DFT results

With DFT (r2SCAN), we obtain for the (100) surface of tetragonal SrMgGaGe2 [I-4m2] (4.3 Å thin film) (remark: doubtful: it includes the strain energy of another functional's geometry) a surface energy σ of 0.8 J/m².
Calculations on the (110) surface of tetragonal Sc2ZrPd [P4/mmm] (9.3 Å thin film) with r2SCAN+SOC yield a surface energy σ of 1.3 J/m².
Calculations on the (11-20) surface of trigonal Mn2SnF6 [P-31m] (8.3 Å thin film) with DFT (PBEsol) yield a surface energy σ of 0.3 J/m².
With DFT (PBEsol), we obtain for the (110) surface of cubic TaNbMoMn [F-43m] (4.4 Å thin film) a surface energy σ of 2.9 J/m².
With DFT (r2SCAN), we obtain for the (010) surface of monoclinic Nb5V [C2/m] (6.8 Å thin film) (remark: doubtful: it includes the strain energy of another functional's geometry) a surface energy σ of 2.1 J/m².
With hybrid DFT (HSE06), we obtain for the (101) surface of tetragonal Rb2ZrCl4Br2 [I4/m] (6.0 Å thin film) a surface energy σ of 0.0 J/m².
Calculations on the (100) surface of tetragonal UCuPO [P4/nmm] (5.6 Å thin film) with LDA+U (remark: doubtful: it includes the strain energy of another functional's geometry) yield a surface energy σ of 1.8 J/m².
With DFT (PBEsol), we obtain for the (100) surface of orthorhombic CaZn2GaAl [Imm2] (12.2 Å thin film) a surface energy σ of 1.2 J/m².
Calculations on the (110) surface of tetragonal CoAgCu4 [P4mm] (5.5 Å thin film) with hybrid DFT (HSE06) (remark: doubtful: it includes the strain energy of another functional's geometry) yield a surface energy σ of 1.2 J/m².
Calculations on the (11-20) surface of hexagonal Mg5Zn [P-6m2] (4.7 Å thin film) with hybrid DFT (HSE06) (remark: doubtful: it includes the strain energy of another functional's geometry) yield a surface energy σ of 0.8 J/m².
With DFT (PBEsol), we obtain for the (101) surface of BaMgAu [P4/nmm] (7.9 Å film) a surface energy σ of 0.7 J/m².
Calculations on the (010) surface of monoclinic Sr2ZnGa2 [C2/m] (4.7 Å thin film) with MACE-MPA-0 (machine-learned potential) yield a surface energy σ of 0.6 J/m².